r²SCAN on HSE06 geometries predicts that a defect pair of substitutional Ba on the Hf site and substitutional Ba on the Hf site in baddeleyite-type HfO2 (charge -1, spin 1/2, about C1 symmetry) (remark: this charge is never the stable one) has a total barium spin population of 0.02 electrons, a total hafnium spin population of -0.02 electrons and a total oxygen spin population of 1.00 electrons.